First-principles data

We ran DFT-r2SCAN on C3 Ge1 Sn1 V3 (P3m1) (remark: doubtful: it includes the strain energy of another functional's geometry) and found that its formation energy is 0.2 eV per atom.

When Mg2GaAl3O8 (Cm) (-0.75% uniaxial strain along [010]) is calculated with DFT-PBEsol, the maximum first-shell bond length around aluminum is 2.060 Å and the average lateral strain is 0.285 %.

When MgAg2 (Immm) is calculated with WC, the average DOS within approximately ±0.2 eV of the Fermi level is 0.293 states/eV per atom and the average Fermi velocity is 12.31 10⁵ m/s.

When Cd2 S1 Se1 (F-43m) is calculated with SevenNet-0 (machine-learned potential), the volume per atom is 28 Å³/atom.

We ran DFT-r2SCAN on AgCd (Pm-3m) and found that its average DOS within approximately ±0.2 eV of the Fermi level is 0.241 states/eV per atom, its average Fermi velocity is 16.12 10⁵ m/s, its modulus of rigidity (Hill average) is 18.65 GPa, its Young's modulus E in the Hill approximation is 52.28 GPa, its single-crystal elastic constant C11 is 91.46 GPa and its single-crystal elastic constant C12 is 87.44 GPa.

We ran SevenNet-l3i5 (machine-learned potential) on Al1 As4 In4 Sb1 (Cm) and found that its lowest ω_opt(Γ) (< 0 if imaginary) is 48.27 cm^-1.

We ran DFT-PBEsol on LiMg7 (P-6m2) (+0.5% biaxial strain in the (0001) plane) (remark: without LO-TO splitting) and found that its highest phonon wavenumber at q = 0 (without LO–TO splitting) is 286 cm^-1.

We ran MACE-MPA-0 (machine-learned potential) on a sheet of Pb1 Se1 (strained +1.2% along both in-plane axes) and found that its energy relative to the unstrained structure is 2.938 meV/atom and its average in-plane stress σ2D (+ tensile, − compressive) is 0.779 N/m.